LaCo2SiP (I4mm), Se substituting for P, 1 in 5 | DFT-PBEsol | average DOS within approximately ±0.4 eV of the Fermi level 0.698 states/eV per atom | electron spin polarization in an energy window around EF 10.24 % | net spin magnetization integrated over the cell 6.019 μ_B | highest spin moment of any atom 0.667 μ_B
CuNiS₄, Cl-on-S substitution (Cl_S) (site 2 of 2) in a sheet, 1 in 24 | DFT-HSE06 | average DOS within approximately ±0.4 eV of the Fermi level 0.277 states/eV per atom
ZrCuGe2 (P4/nmm), Si substituting for Ge (4-fold site), 1 in 16 | GAM | average DOS within approximately ±0.4 eV of the Fermi level 0.343 states/eV per atom
B₄Ca₂Ir₅ (No. 69), Au-on-Ir substitution (Au_Ir) (site 3 of 3), 1 in 15 | DFT-r2SCAN | average DOS within approximately ±0.4 eV of the Fermi level 0.170 states/eV per atom
beta-Ti3Au (Pm-3n), Co substituting for Au, 25% Co | DFT-r2SCAN | average DOS within approximately ±0.4 eV of the Fermi level 1.111 states/eV per atom
NbO₈TiW₂ (No. 35) | OFR2 | average DOS within approximately ±0.4 eV of the Fermi level 0.333 states/eV per atom
AuAg4Ga (Amm2), Ge substituting for Ga, 1 in 6 | BEEF-vdW | average DOS within approximately ±0.4 eV of the Fermi level 0.278 states/eV per atom
GeSi₃TaW (No. 99), neutral W-on-Ta antisite defect (W_Ta), 24-atom cell | LAK | average DOS within approximately ±0.4 eV of the Fermi level 0.213 states/eV per atom